Calculations on strontium calcium phosphide (Sr₂CaP₄) [Fdd2] with r2SCAN+rVV10 and r2SCAN yield an elastic constant (C11) of 96.5 GPa, an elastic constant (C12) of 26.8 GPa, an elastic constant (C13) of 29.0 GPa, an elastic constant (C22) of 73.4 GPa, an elastic constant (C23) of 36.2 GPa and an elastic constant (C33) of 94.3 GPa.
With r2SCAN+rVV10 and r2SCAN, we obtain for BaAg₂SiSe₂S₂ [C2] an elastic constant (C44) of 22.3 GPa, an elastic constant (C55) of 21.4 GPa, an elastic constant (C66) of 22.1 GPa, an elastic constant (C15) of -11.3 GPa, an elastic constant (C25) of -9.5 GPa and an elastic constant (C35) of -13.1 GPa.
With r²SCAN, we obtain for cesium azidotetrazolate (CsCN₇) [P2₁2₁2₁] an elastic constant (C11) of 17.5 GPa, an elastic constant (C12) of 9.8 GPa, an elastic constant (C13) of 8.2 GPa, an elastic constant (C22) of 34.6 GPa, an elastic constant (C23) of 6.7 GPa and an elastic constant (C33) of 12.6 GPa.
Calculations on Cr₄SiSe₈ [F4̄3m] with r2SCAN and PBEsol+U yield an elastic constant (C11) of 89.9 GPa, an elastic constant (C12) of 39.1 GPa and an elastic constant (C44) of 33.3 GPa.
Calculations on intermetallic HfFeIrAl [F4̄3m] with r²SCAN yield an elastic constant (C11) of 378 GPa, an elastic constant (C12) of 135 GPa and an elastic constant (C44) of 133 GPa.
With r²SCAN, we obtain for In₄P₆N₁₂S [Cm] an elastic constant (C44) of 23.4 GPa, an elastic constant (C55) of 94.0 GPa, an elastic constant (C66) of 68.8 GPa, an elastic constant (C15) of -9.7 GPa, an elastic constant (C25) of -3.1 GPa and an elastic constant (C35) of -7.7 GPa.
With r2SCAN+rVV10 and r2SCAN, we obtain for germanous oxide (GeO) [Pmn2₁] an elastic constant (C44) of 22.1 GPa, an elastic constant (C55) of 56.2 GPa and an elastic constant (C66) of 10.0 GPa.
Calculations on 15R-carborundum with r²SCAN yield an elastic constant (C11) of 525 GPa, an elastic constant (C12) of 109 GPa, an elastic constant (C13) of 51.6 GPa, an elastic constant (C33) of 576 GPa, an elastic constant (C44) of 173 GPa and an elastic constant (C14) of 11.0 GPa.